pair of neutral Sr and La atoms in vacuum, lowest electronic state obtained, classical binary collision, repulsive part of the potential only, energy in the centre-of-mass frame by scalar-relativistic CCSD(T) (remark: not checked against measurements; a point of its curve is missing; less sure, as one determinant describes the pair poorly) → MTCS at 3000 eV 1.01 Å²
pair of neutral Zn and I atoms in vacuum, lowest electronic state obtained, classical binary collision, repulsive part of the potential only, energy in the centre-of-mass frame by scalar-relativistic LDA (remark: not checked against measurements) → MTCS at 100 eV 4.46 Å², MTCS at 300 eV 2.86 Å², MTCS at 1000 eV 1.61 Å², MTCS at 3000 eV 0.846 Å²
an isolated pair of neutral Ar and W atoms, lowest electronic state found, classical scattering by the repulsive part of the potential, by centre-of-mass energy by scalar-relativistic LDA (remark: not checked against measurements) → MTCS at 100 eV 4.22 Å², MTCS at 300 eV 2.60 Å², MTCS at 1000 eV 1.40 Å², MTCS at 3000 eV 0.723 Å²
pair of neutral Mg and Ir atoms in vacuum, lowest electronic state obtained, classical binary collision, repulsive part of the potential only, energy in the centre-of-mass frame by scalar-relativistic ωB97M-V (remark: not checked against measurements) → MTCS at 100 eV 3.76 Å², MTCS at 300 eV 2.31 Å², MTCS at 1000 eV 1.19 Å², MTCS at 3000 eV 0.600 Å²
pair of neutral Co and Zr atoms in vacuum, lowest electronic state obtained, classical binary collision, repulsive part of the potential only, energy in the centre-of-mass frame by scalar-relativistic PBE0 (remark: not checked against measurements) → MTCS at 100 eV 3.54 Å², MTCS at 300 eV 2.32 Å², MTCS at 1000 eV 1.35 Å², MTCS at 3000 eV 0.709 Å²
an isolated pair of neutral He and Ba atoms, lowest electronic state found, classical scattering by the repulsive part of the potential, by centre-of-mass energy by scalar-relativistic Hartree-Fock (remark: not checked against measurements) → MTCS at 100 eV 2.08 Å², MTCS at 300 eV 1.02 Å², MTCS at 1000 eV 0.396 Å², MTCS at 3000 eV 0.148 Å²
pair of neutral P and Cr atoms in vacuum, lowest electronic state obtained, classical binary collision, repulsive part of the potential only, energy in the centre-of-mass frame by scalar-relativistic r2SCAN (remark: not checked against measurements) → MTCS at 100 eV 3.05 Å², MTCS at 300 eV 1.83 Å², MTCS at 1000 eV 0.865 Å², MTCS at 3000 eV 0.388 Å²
pair of neutral Lu and Ir atoms in vacuum, lowest electronic state obtained, classical binary collision, repulsive part of the potential only, energy in the centre-of-mass frame by scalar-relativistic CCSD(T) (remark: not checked against measurements; less sure, as one determinant describes the pair poorly) → MTCS at 100 eV 5.01 Å², MTCS at 300 eV 3.45 Å²